Calculations on rock-salt SiC (Fm-3m) with PBE+D3 yield a DOS within ~0.2 eV of EF of 0.160 states/eV per atom and a mean Fermi velocity ⟨vF⟩ of 5.221 10⁵ m/s.